{"compound": "reaction SiH2Cl* → SiHCl* + H* on Si-terminated ZrSi2(021) (axes c < a < b)", "method": "optB88-vdW//rev-vdW-DF2", "remark": "the same calculation in rev-vdW-DF2 missed its lab check", "activation barrier from the adsorbed reactant [eV]": 0.54}
{"compound": "Mo/o-Hf0.5Zr0.5O2/Mo stack in short circuit ((001)-oriented Pca2_1 film, (110)-oriented metal)", "system": "thickness: 8 cation planes, alloy: ordered, electrodes: bcc Mo strained to the film, model: abrupt, single-domain, P reference: cubic fluorite, top interface: 100% La on the outermost cation sites and 1/2 O removed per site, P direction: top to bottom", "method": "LDA on r2SCAN+rVV10 geometries", "remark": "not checked against measurements", "out-of-plane electric field in the film (negative if it opposes the polarization) [MV/cm]": -4.2}
{"compound": "densified vitreous SiO2", "system": "one Kr atom, guest in the most stable position of one cell, its centre 2.73 Å from the nearest atom of the empty glass, nearest guest–host pair Kr–O at 2.93 Å", "method": "rev-vdW-DF2 on r2SCAN+rVV10 geometries", "remark": "not checked against measurements; the glass is a bond-switching model", "solution energy (from the free gas, negative if bound) [eV]": 0.40}
{"compound": "SiN adsorbed on Si-terminated t-WSi2(112)", "method": "RPBE//rev-vdW-DF2", "remark": "the same calculation in rev-vdW-DF2 missed its lab check; the surface itself rearranges", "formation energy (against NH3(g), SiH4(g) and H2(g)) [eV]": 0.37}
{"compound": "Br substituting for one Ru atom at a depth of 0.7 Å in Ru(10-10)", "system": "off-site relaxation of Br", "method": "RPBE on rescaled rev-vdW-DF2 geometries", "remark": "the same calculation in rev-vdW-DF2 missed its lab check on pure metals", "substitution energy (Br taken from gaseous HBr minus ½ H2, Ru returned to solid Ru) [eV]": -0.20, "segregation energy (from the like site 4.6 Å deep, negative if this site is favored) [eV]": -5.04}
{"compound": "amorphous In-Ga-Zn-O (In:Ga:Zn = 4:2:3)", "system": "In atom (bonded to 5 O at 2.08 to 2.22 Å), sample 1, generated by quenching, no defect introduced", "method": "r2SCAN", "remark": "such values missed their lab check, which had only other elements; a learned potential made the glass; the sign means little, as η is near 1", "quadrupole coupling C_Q of ¹¹⁵In [MHz]": 153, "field-gradient asymmetry η": 0.90}
{"compound": "gaseous NF⁺", "system": "doublet, cation of: nitrogen monofluoride", "method": "ωB97X-D3(BJ)", "Hirshfeld charge on the N atom [e]": 0.60, "Hirshfeld charge on the F atom [e]": 0.40, "Hirshfeld spin population on the N atom": 0.81, "Hirshfeld spin population on the F atom": 0.19}
{"compound": "low-density a-InGaZnO4 model with ρ = 4.75 g·cm⁻³", "system": "O atom (neighbours Ga at 1.93 Å (which has 5 O), In at 2.09 Å (5 O), In at 2.11 Å (6 O), In at 2.16 Å (6 O); 3.86 Å from the defect) at interstitial H (charge -1; as H on metal; nearest metals In at 1.9 Å, Zn at 1.9 Å, In at 2.3 Å, Ga at 3.1 Å and In at 3.3 Å)", "method": "LAK on r2SCAN geometries", "remark": "such values missed their lab check; a learned potential made the glass; usually not the lowest form at this charge; includes a lasting rearrangement of the glass", "quadrupole coupling C_Q of ¹⁷O [MHz]": -1.68, "field-gradient asymmetry η": 0.63}
{"compound": "the gas-phase dissociative ionization e⁻ + SiHBr2 → SiHBr⁺ + Br + 2 e⁻", "method": "B2GP-PLYP-D3(BJ)//ωB97X-D3(BJ)", "remark": "not checked against measurements", "thermochemical threshold energy at 0 K [eV]": 11.56}
{"compound": "TiN(001)/a-HfO2/TiN(001) (+5.2 O/nm²)", "system": "Ti atom (bonded to 5 N at 2.04 to 2.14 Å and 1 Cl at 2.42 Å; bonded to the added Cl; in the electrode's outer plane) at Cl on O's site (2.3 Å into the amorphous HfO2 from the electrode's outer plane) in a stack", "method": "PBEsol ΔSCF on r2SCAN geometries", "remark": "atoms' shifts narrowly missed their lab check; one small model of the interface; the stack has a lower, rebuilt form", "core-level Ti 2p3/2 binding energy (from the Fermi level, calibrated to one measured line) [eV]": 455.88, "core-level Ti 2p binding-energy shift (relative to the mean line inside the electrode without the defect) [eV]": 0.38, "initial-state part of the Ti 2p shift (relative to the mean line inside the electrode without the defect) [eV]": 0.36, "final-state (screening) part of the Ti 2p shift (relative to the mean line inside the electrode without the defect) [eV]": 0.02}
{"compound": "amorphous In-Ga-Zn-O (In:Ga:Zn = 1:4:1)", "system": "O atom (bonded to 1 In, 1 Ga and 2 Zn; 3.54 Å from the defect) at an O vacancy (charge +2; the missing O was bonded to 3 Ga; nearest metals Ga at 2.0 Å, Ga at 2.1 Å, Ga at 2.2 Å, Ga at 2.9 Å and Ga at 3.5 Å)", "method": "HSE06 on r2SCAN geometries", "remark": "such values missed their lab check; a learned potential made the glass; includes a lasting rearrangement of the glass", "quadrupole coupling C_Q of ¹⁷O [MHz]": -2.21}
{"compound": "Ruddlesden-Popper Ba4Zr3O10", "system": "stress-free, space group Cmce, the ideal Ruddlesden-Popper cell's axes a ≤ b", "method": "PBEsol", "remark": "not checked against measurements; its symmetry isn't settled", "mean bond angle at the anions that join octahedra [degrees]": 174.1, "largest deviation of a cell angle from 90° [degrees]": 0.1}
{"compound": "amorphous In-Ga-Zn oxide (In:Ga:Zn = 1:2:1)", "system": "O atom (bonded to 1 In and 2 Ga; 3.03 Å from the defect) at an O vacancy holding one H (charge +1; as H on metal; the missing O was bonded to 1 In and 2 Ga; nearest metals Ga at 1.8 Å, In at 1.9 Å, Ga at 2.2 Å, Ga at 3.6 Å and Ga at 3.7 Å)", "method": "LAK on r2SCAN geometries", "remark": "such values missed their lab check; a learned potential made the glass; includes a lasting rearrangement of the glass", "quadrupole coupling C_Q of ¹⁷O [MHz]": 4.75}
{"compound": "ZrO2 with the monoclinic P21/c structure, Mg acceptors on 6.25% of the cation sublattice, O-site vacancies (3.12%) providing charge compensation", "system": "cell and ions relaxed to zero stress, single Zr30Mg2O62 SQS cell", "method": "r2SCAN", "remark": "not checked against measurements", "shortest edge of the pseudocubic cell [Å]": 5.158, "middle edge of the pseudocubic cell [Å]": 5.192, "longest edge of the pseudocubic cell [Å]": 5.326}
{"compound": "pair of neutral Se and Sr atoms in vacuum", "system": "different orbitals for different spins, lowest state found", "method": "scalar-relativistic r2SCAN", "expectation value of S² (0.3 Å apart)": 0.00, "expectation value of S² (0.35 Å apart)": 0.00, "expectation value of S² (0.4 Å apart)": 0.50, "expectation value of S² (0.45 Å apart)": 0.00, "expectation value of S² (0.5 Å apart)": 0.00, "expectation value of S² (0.6 Å apart)": 2.00}
{"compound": "amorphous In-Ga-Zn oxide (In:Ga:Zn = 1:1:2)", "system": "Zn atom (bonded to 4 O; 3.86 Å from the defect) at an O vacancy holding two H (charge +2; as one H on metal and a hydroxyl; the missing O was bonded to 1 In and 3 Zn; nearest metals Zn at 2.0 Å, Zn at 2.0 Å, In at 2.1 Å, Zn at 2.4 Å and Zn at 3.6 Å)", "method": "HSE06 on r2SCAN geometries", "remark": "such values missed their lab check; a learned potential made the glass", "quadrupole coupling C_Q of ⁶⁷Zn [MHz]": -22.7}
{"compound": "a-InGaO (In:Ga = 1:5)", "system": "Ga atom (neighbours O at 1.80, 1.85 and 1.93 Å; H at 1.59 Å; nearest metal Ga at 2.72 Å; 1.59 Å from the defect) at an O vacancy holding one H (charge +1; as H on metal; the missing O was bonded to 3 Ga; nearest metals Ga at 1.8 Å, Ga at 2.2 Å, Ga at 2.3 Å, Ga at 2.8 Å and Ga at 3.4 Å)", "method": "HSE06 ΔSCF on r2SCAN geometries", "remark": "not checked against measurements; a learned potential made the glass; without the cell's charged background, about 0.2 eV higher per unit of positive charge", "core-level Ga 2p binding-energy shift (relative to its element's mean in the defect-free film) [eV]": 0.25}
{"compound": "GaN(10-10) surface with each top-layer Ga capped by one OH and each top-layer N by one H", "system": "band of the torsion of OH bonded to Ga (mixed with the skeletal bend at NH bonded to three Ga; 6 modes per cell), simulation cell of 1.0 nm²", "method": "PBEsol", "remark": "not checked against measurements; less sure, as it couples to atoms that were held", "infrared intensity (per cell, field normal to the surface) [km/mol]": 56}
{"compound": "zinc-blende silicon carbide", "system": "interstitial O atom, under the most favourable growth conditions for the dopant, Δμ_O = -4.24 eV relative to the elemental phase", "method": "r2SCAN with HSE06 band edges", "remark": "a lower state may be missing; not checked against measurements", "formation energy with Fermi level at valence band top (charge 0) [eV]": 5.52, "formation energy with Fermi level at valence band top (charge -2) [eV]": 10.47, "formation energy with Fermi level in mid gap [eV]": 5.52}
{"compound": "a free-standing (111) film of 8 cation layers cut from monoclinic (P21/c) Hf0.5Zr0.5O2", "system": "Hf and Zr in alternate planes, bare", "method": "r2SCAN+rVV10", "remark": "not checked against measurements", "mean bond length of O bound to 2 cations (at the surface) [Å]": 2.00, "mean Bader charge of O bound to 2 cations (at the surface) [e]": -1.26, "mean bond length of O bound to 3 cations (at the surface) [Å]": 2.15, "mean Bader charge of O bound to 3 cations (at the surface) [e]": -1.33, "mean bond length of O bound to 4 cations (at the surface) [Å]": 2.21, "mean Bader charge of O bound to 4 cations (at the surface) [e]": -1.35}
{"compound": "acac-release step SiHOC(CH3)(CHC(CH3)(O))* ⟶ acac* + SiH* at the Rh(211) surface", "system": "acac: acetylacetonate", "method": "harmonic transition-state theory on r2SCAN+rVV10//rev-vdW-DF2", "remark": "the same calculation in rev-vdW-DF2 missed its lab check on barriers; a bond is so stretched that an adsorbate may be little more than its pieces; the slab's lower magnetic state isn't used", "log10 of the forward rate constant in s⁻¹ (200 °C)": 7.2, "log10 of the forward rate constant in s⁻¹ (300 °C)": 8.2, "log10 of the forward rate constant in s⁻¹ (400 °C)": 8.9}
{"compound": "the reactant complex of the gas-phase ligand exchange Al(CH3)2Cl + AlI3 → Al(CH3)2I + AlClI2", "system": "singlet", "method": "ωB97X-D3(BJ)", "entropy at 298 K and 1 bar relative to the separated reactants [J/(mol K)]": -186.9, "Al-Al distance (additional bond between the two reactants) [Å]": 2.80, "Al-Al Mayer bond order (additional bond between the two reactants)": 0.17, "C-Al distance (additional bond between the two reactants) [Å]": 2.07, "C-Al Mayer bond order (additional bond between the two reactants)": 0.73, "total Hirshfeld charge on the first reactant's atoms [e]": 0.00}
{"compound": "one Pt atom on a free-standing graphene membrane with a F-terminated nanopore made by removing one six-membered ring, with 6 rim atoms bearing one F each", "method": "r2SCAN+rVV10", "remark": "this method missed its lab check", "energy relative to the free atom (at the transition state for passing through) [eV]": -0.12, "energy relative to bulk Pt (at the transition state for passing through) [eV]": 5.99, "energy relative to an adatom on the pristine sheet (at the transition state for passing through) [eV]": 1.63}
{"compound": "zinc-blende Si0.5Ge0.5", "system": "vacant Si site neighboring a P-for-Ge substitution, an ordered alloy, charge -1, spin 1, about C3v symmetry, nucleus: Si with 4 Ge at 2.40 to 2.43 Å, 2.43 Å from the atom with the most spin, mean of 6 alike", "method": "r2SCAN on HSE06 geometries", "remark": "the ground state is unsure; the isotropic part lacks core polarization", "isotropic ²⁹Si hyperfine coupling a [MHz]": -18.5, "axial ²⁹Si hyperfine coupling b (A∥ = a + 2b) [MHz]": -3.16}